Simulation summary

Q: What does r2SCAN+rVV10 give for orthorhombic CaPdBi2 (Cmcm)?
A: The field gradient Vzz (Ca) is 0.94 ×10²¹ V/m², the field gradient's asymmetry (Ca) is 0.08, the quadrupole coupling size (Ca) is 0.929 MHz, the highest NQR line (Ca) is 0.199 MHz, the field gradient Vzz (Pd) is -1.08 ×10²¹ V/m² and the field gradient's asymmetry (Pd) is 0.36.

Task: estimate the r²SCAN result for orthorhombic NbS (Pnma).
Answer: field gradient Vzz (Nb) -2.22 ×10²¹ V/m², field gradient's asymmetry (Nb) 0.93, quadrupole coupling size (Nb) 17.1 MHz, highest NQR line (Nb) 2.64 MHz, field gradient Vzz (S) 1.18 ×10²¹ V/m² and field gradient's asymmetry (S) 0.19

Q: What does r2SCAN+rVV10 give for rhombohedral YGaTe2 (R-3m)?
A: The field gradient Vzz (Y) is -0.84 ×10²¹ V/m², the field gradient's asymmetry (Y) is 0.00, the field gradient Vzz (Ga) is 0.43 ×10²¹ V/m², the field gradient's asymmetry (Ga) is 0.00, the quadrupole coupling size (Ga) is 1.77 MHz and the highest NQR line (Ga) is 0.886 MHz.

Q: What does r²SCAN give for hexagonal Mg6PtGa2 (P-62m)?
A: The field gradient Vzz (Ga) is 8.19 ×10²¹ V/m², the field gradient's asymmetry (Ga) is 0.00, the quadrupole coupling size (Ga) is 33.9 MHz and the highest NQR line (Ga) is 16.9 MHz.

Q: What does r2SCAN+rVV10 give for monoclinic C19H16BrNO (P21)?
A: The field gradient Vzz (O) is -17.6 ×10²¹ V/m², the field gradient's asymmetry (O) is 0.20, the quadrupole coupling size (O) is 10.9 MHz, the highest NQR line (O) is 3.24 MHz, the field gradient Vzz (N) is -5.14 ×10²¹ V/m² and the field gradient's asymmetry (N) is 0.17.

Task: estimate the r²SCAN result for cubic InCr2Se4 (Fd-3m).
Answer: field gradient Vzz (In) 0.00 ×10²¹ V/m², field gradient Vzz (Cr) -0.75 ×10²¹ V/m², field gradient's asymmetry (Cr) 0.00, quadrupole coupling size (Cr) 2.72 MHz, highest NQR line (Cr) 1.36 MHz and field gradient Vzz (Se) 15.7 ×10²¹ V/m²

Task: estimate the r²SCAN result for orthorhombic CuScSnS3 (Pnma).
Answer: field gradient Vzz (Cu) -1.88 ×10²¹ V/m², field gradient's asymmetry (Cu) 0.38, quadrupole coupling size (Cu) 9.98 MHz, highest NQR line (Cu) 5.11 MHz, field gradient Vzz (Sc) 0.72 ×10²¹ V/m² and field gradient's asymmetry (Sc) 0.78

Task: estimate the r²SCAN result for hexagonal LaRh6Sb4 (P-6m2).
Answer: field gradient Vzz (La) -5.64 ×10²¹ V/m², field gradient's asymmetry (La) 0.00, quadrupole coupling size (La) 28.1 MHz and highest NQR line (La) 6.02 MHz